r2SCAN+rVV10 run on amorphous In57Hf25Zn18 oxide (remark: a learned potential made the glass) finished: harmonic heat capacity (100 K) = 0.156 J/(g K), harmonic heat capacity (150 K) = 0.224 J/(g K), harmonic heat capacity (200 K) = 0.277 J/(g K), harmonic heat capacity (250 K) = 0.314 J/(g K), harmonic heat capacity (300 K) = 0.341 J/(g K), harmonic heat capacity (400 K) = 0.375 J/(g K)
r2SCAN+rVV10 run on non-crystalline GeSbSeS (atomic ratio Ge:Sb:Se:S = 7:23:20:50) (remark: a learned potential made the glass) finished: harmonic heat capacity (500 K) = 0.372 J/(g K), harmonic heat capacity (600 K) = 0.376 J/(g K)
r2SCAN+rVV10 run on non-crystalline SiCOH (atomic ratio Si:C:O:H = 58:19:7:16, 2.481 g/cm3) (remark: a learned potential made the glass) finished: harmonic heat capacity (500 K) = 0.989 J/(g K), harmonic heat capacity (600 K) = 1.04 J/(g K)
r2SCAN+rVV10 run on amorphous Si55K30P15 oxide (remark: a learned potential made the glass) finished: harmonic heat capacity (500 K) = 0.916 J/(g K), harmonic heat capacity (600 K) = 0.968 J/(g K)
r2SCAN+rVV10 run on non-crystalline Si–Y–O (30.2 at.% Si, 3.7 at.% Y and 66 at.% O) (remark: a learned potential made the glass; the cells have voids) finished: harmonic heat capacity (500 K) = 0.885 J/(g K), harmonic heat capacity (600 K) = 0.941 J/(g K)
r2SCAN+rVV10 run on amorphous Zn46Si30Ga24 oxide (remark: a learned potential made the glass) finished: harmonic heat capacity (100 K) = 0.240 J/(g K), harmonic heat capacity (150 K) = 0.347 J/(g K), harmonic heat capacity (200 K) = 0.431 J/(g K), harmonic heat capacity (250 K) = 0.497 J/(g K), harmonic heat capacity (300 K) = 0.548 J/(g K), harmonic heat capacity (400 K) = 0.619 J/(g K)
r2SCAN meta-GGA run on amorphous Fe57B25Hf18 (remark: a learned potential made the glass) finished: harmonic heat capacity (500 K) = 0.348 J/(g K), harmonic heat capacity (600 K) = 0.354 J/(g K)
r2SCAN meta-GGA run on a-W4La (remark: a learned potential made the glass; the alloy has partly unmixed) finished: harmonic heat capacity (500 K) = 0.141 J/(g K), harmonic heat capacity (600 K) = 0.142 J/(g K)
r2SCAN+rVV10 run on non-crystalline Zn–In–Sn–Ga–O (23.2 at.% Zn, 9.5 at.% In, 8.2 at.% Sn, 2.2 at.% Ga and 57 at.% O) (remark: a learned potential made the glass) finished: harmonic heat capacity (100 K) = 0.196 J/(g K), harmonic heat capacity (150 K) = 0.281 J/(g K), harmonic heat capacity (200 K) = 0.345 J/(g K), harmonic heat capacity (250 K) = 0.392 J/(g K), harmonic heat capacity (300 K) = 0.425 J/(g K), harmonic heat capacity (400 K) = 0.467 J/(g K)
r2SCAN+rVV10 run on non-crystalline Zr–Ta–O (20.5 at.% Zr, 11 at.% Ta and 68.5 at.% O) (remark: a learned potential made the glass) finished: harmonic heat capacity (500 K) = 0.447 J/(g K), harmonic heat capacity (600 K) = 0.463 J/(g K)
r2SCAN+rVV10 run on amorphous Ta59Hf41 oxide (remark: a learned potential made the glass) finished: harmonic heat capacity (100 K) = 0.123 J/(g K), harmonic heat capacity (150 K) = 0.180 J/(g K), harmonic heat capacity (200 K) = 0.224 J/(g K), harmonic heat capacity (250 K) = 0.257 J/(g K), harmonic heat capacity (300 K) = 0.282 J/(g K), harmonic heat capacity (400 K) = 0.315 J/(g K)
r2SCAN+rVV10 run on amorphous Bi50Pb50 oxide (remark: a learned potential made the glass; the cells have voids) finished: harmonic heat capacity (100 K) = 0.128 J/(g K), harmonic heat capacity (150 K) = 0.162 J/(g K), harmonic heat capacity (200 K) = 0.186 J/(g K), harmonic heat capacity (250 K) = 0.202 J/(g K), harmonic heat capacity (300 K) = 0.213 J/(g K), harmonic heat capacity (400 K) = 0.226 J/(g K)
r2SCAN+rVV10 run on amorphous Hf84Zr16 oxide (remark: a learned potential made the glass) finished: harmonic heat capacity (500 K) = 0.340 J/(g K), harmonic heat capacity (600 K) = 0.351 J/(g K)
r2SCAN+rVV10 run on non-crystalline Al–Hf–Si–O–N (29.7 at.% Al, 6.6 at.% Hf, 2.7 at.% Si, 56 at.% O and 4.9 at.% N) (remark: a learned potential made the glass) finished: harmonic heat capacity (100 K) = 0.166 J/(g K), harmonic heat capacity (150 K) = 0.284 J/(g K), harmonic heat capacity (200 K) = 0.389 J/(g K), harmonic heat capacity (250 K) = 0.475 J/(g K), harmonic heat capacity (300 K) = 0.543 J/(g K), harmonic heat capacity (400 K) = 0.636 J/(g K)
r2SCAN+rVV10 run on non-crystalline Zn–Si–O (35.7 at.% Zn, 9.5 at.% Si and 54.8 at.% O) (remark: a learned potential made the glass) finished: harmonic heat capacity (500 K) = 0.631 J/(g K), harmonic heat capacity (600 K) = 0.654 J/(g K)
r2SCAN+rVV10 run on non-crystalline SiN0.587 (2.482 g/cm3) (remark: a learned potential made the glass) finished: harmonic heat capacity (100 K) = 0.220 J/(g K), harmonic heat capacity (150 K) = 0.384 J/(g K), harmonic heat capacity (200 K) = 0.521 J/(g K), harmonic heat capacity (250 K) = 0.631 J/(g K), harmonic heat capacity (300 K) = 0.717 J/(g K), harmonic heat capacity (400 K) = 0.837 J/(g K)
r2SCAN+rVV10 run on non-crystalline Al–Si–P–Li–O (17.4 at.% Al, 10.7 at.% Si, 5.5 at.% P, 3.3 at.% Li and 63 at.% O) (remark: a learned potential made the glass) finished: harmonic heat capacity (100 K) = 0.267 J/(g K), harmonic heat capacity (150 K) = 0.432 J/(g K), harmonic heat capacity (200 K) = 0.572 J/(g K), harmonic heat capacity (250 K) = 0.688 J/(g K), harmonic heat capacity (300 K) = 0.783 J/(g K), harmonic heat capacity (400 K) = 0.923 J/(g K)
r2SCAN+rVV10 run on non-crystalline GeSiSe (atomic ratio Ge:Si:Se = 31:38:31) (remark: a learned potential made the glass) finished: harmonic heat capacity (100 K) = 0.229 J/(g K), harmonic heat capacity (150 K) = 0.298 J/(g K), harmonic heat capacity (200 K) = 0.341 J/(g K), harmonic heat capacity (250 K) = 0.368 J/(g K), harmonic heat capacity (300 K) = 0.385 J/(g K), harmonic heat capacity (400 K) = 0.404 J/(g K)
r2SCAN+rVV10 run on non-crystalline Al3NO3 (remark: a learned potential made the glass) finished: harmonic heat capacity (100 K) = 0.207 J/(g K), harmonic heat capacity (150 K) = 0.380 J/(g K), harmonic heat capacity (200 K) = 0.538 J/(g K), harmonic heat capacity (250 K) = 0.670 J/(g K), harmonic heat capacity (300 K) = 0.776 J/(g K), harmonic heat capacity (400 K) = 0.922 J/(g K)
r2SCAN+rVV10 run on non-crystalline Sn–In–Ga–Al–O (20.5 at.% Sn, 7.2 at.% In, 5 at.% Ga, 3.2 at.% Al and 64.1 at.% O) (remark: a learned potential made the glass) finished: harmonic heat capacity (500 K) = 0.470 J/(g K), harmonic heat capacity (600 K) = 0.486 J/(g K)
r2SCAN+rVV10 run on non-crystalline Si–Y–Ca–O–N (23.2 at.% Si, 15.2 at.% Y, 3.8 at.% Ca, 27.1 at.% O and 30.6 at.% N) (remark: a learned potential made the glass) finished: harmonic heat capacity (100 K) = 0.201 J/(g K), harmonic heat capacity (150 K) = 0.315 J/(g K), harmonic heat capacity (200 K) = 0.409 J/(g K), harmonic heat capacity (250 K) = 0.486 J/(g K), harmonic heat capacity (300 K) = 0.547 J/(g K), harmonic heat capacity (400 K) = 0.633 J/(g K)
r2SCAN+rVV10 run on non-crystalline Al–Si–O (19.4 at.% Al, 17.2 at.% Si and 63.4 at.% O) (remark: a learned potential made the glass) finished: harmonic heat capacity (100 K) = 0.253 J/(g K), harmonic heat capacity (150 K) = 0.414 J/(g K), harmonic heat capacity (200 K) = 0.553 J/(g K), harmonic heat capacity (250 K) = 0.668 J/(g K), harmonic heat capacity (300 K) = 0.763 J/(g K), harmonic heat capacity (400 K) = 0.902 J/(g K)
r2SCAN+rVV10 run on non-crystalline SiN:H (60 at.% Si, 13 at.% N and 27 at.% H, 1.966 g/cm3) (remark: a learned potential made the glass) finished: harmonic heat capacity (100 K) = 0.307 J/(g K), harmonic heat capacity (150 K) = 0.486 J/(g K), harmonic heat capacity (200 K) = 0.633 J/(g K), harmonic heat capacity (250 K) = 0.747 J/(g K), harmonic heat capacity (300 K) = 0.835 J/(g K), harmonic heat capacity (400 K) = 0.957 J/(g K)
r2SCAN+rVV10 run on amorphous Ba36Al35Hf29 oxide (remark: a learned potential made the glass) finished: harmonic heat capacity (100 K) = 0.162 J/(g K), harmonic heat capacity (150 K) = 0.228 J/(g K), harmonic heat capacity (200 K) = 0.279 J/(g K), harmonic heat capacity (250 K) = 0.318 J/(g K), harmonic heat capacity (300 K) = 0.347 J/(g K), harmonic heat capacity (400 K) = 0.385 J/(g K)
r2SCAN+rVV10 run on non-crystalline Hf–Si–Al–O (18.3 at.% Hf, 12.2 at.% Si, 3.4 at.% Al and 66.1 at.% O) (remark: a learned potential made the glass) finished: harmonic heat capacity (100 K) = 0.142 J/(g K), harmonic heat capacity (150 K) = 0.215 J/(g K), harmonic heat capacity (200 K) = 0.275 J/(g K), harmonic heat capacity (250 K) = 0.322 J/(g K), harmonic heat capacity (300 K) = 0.359 J/(g K), harmonic heat capacity (400 K) = 0.411 J/(g K)
r2SCAN meta-GGA run on a-CaZrMgP (atomic ratio Ca:Zr:Mg:P = 70:20:5:5) (remark: a learned potential made the glass; the alloy has partly unmixed) finished: harmonic heat capacity (100 K) = 0.382 J/(g K), harmonic heat capacity (150 K) = 0.442 J/(g K), harmonic heat capacity (200 K) = 0.469 J/(g K), harmonic heat capacity (250 K) = 0.482 J/(g K), harmonic heat capacity (300 K) = 0.490 J/(g K), harmonic heat capacity (400 K) = 0.497 J/(g K)
r2SCAN+rVV10 run on non-crystalline GeSbSe (atomic ratio Ge:Sb:Se = 29:20:51) (remark: a learned potential made the glass) finished: harmonic heat capacity (100 K) = 0.209 J/(g K), harmonic heat capacity (150 K) = 0.246 J/(g K), harmonic heat capacity (200 K) = 0.264 J/(g K), harmonic heat capacity (250 K) = 0.273 J/(g K), harmonic heat capacity (300 K) = 0.278 J/(g K), harmonic heat capacity (400 K) = 0.284 J/(g K)
r2SCAN+rVV10 run on non-crystalline Zn–Si–Ga–O (23.2 at.% Zn, 12.6 at.% Si, 6.3 at.% Ga and 57.9 at.% O) (remark: a learned potential made the glass) finished: harmonic heat capacity (500 K) = 0.663 J/(g K), harmonic heat capacity (600 K) = 0.692 J/(g K)
r2SCAN+rVV10 run on non-crystalline Pb–O–Bi–Al–Si (6.8 at.% Pb, 63.3 at.% O, 3.5 at.% Bi, 3.3 at.% Al and 23.2 at.% Si) (remark: a learned potential made the glass) finished: harmonic heat capacity (100 K) = 0.184 J/(g K), harmonic heat capacity (150 K) = 0.263 J/(g K), harmonic heat capacity (200 K) = 0.327 J/(g K), harmonic heat capacity (250 K) = 0.380 J/(g K), harmonic heat capacity (300 K) = 0.423 J/(g K), harmonic heat capacity (400 K) = 0.488 J/(g K)
r2SCAN+rVV10 run on non-crystalline Ta–La–Al–O (19.4 at.% Ta, 7.4 at.% La, 5.5 at.% Al and 67.7 at.% O) (remark: a learned potential made the glass) finished: harmonic heat capacity (500 K) = 0.381 J/(g K), harmonic heat capacity (600 K) = 0.395 J/(g K)
r2SCAN+rVV10 run on non-crystalline GeSbTeSe (atomic ratio Ge:Sb:Te:Se = 22:22:22:34) (remark: a learned potential made the glass) finished: harmonic heat capacity (500 K) = 0.252 J/(g K), harmonic heat capacity (600 K) = 0.253 J/(g K)
r2SCAN+rVV10 run on non-crystalline Al–Si–O–N (27.7 at.% Al, 14.9 at.% Si, 29.9 at.% O and 27.6 at.% N) (remark: a learned potential made the glass) finished: harmonic heat capacity (500 K) = 0.991 J/(g K), harmonic heat capacity (600 K) = 1.05 J/(g K)